Calculations on ordered Mg0.25Hg0.25Zn0.5Te [P3m1] (ε_biax = -2% in the (0001) plane) with DFT (PBEsol) (remark: without LO-TO splitting) yield a highest-frequency Γ mode without LO–TO splitting of 282 1/cm.
Calculations on SrPdGa3 [I4mm] (at the lattice parameters of SrPdAl3) with DFT (PBEsol) yield a computed band gap of 0.00 eV.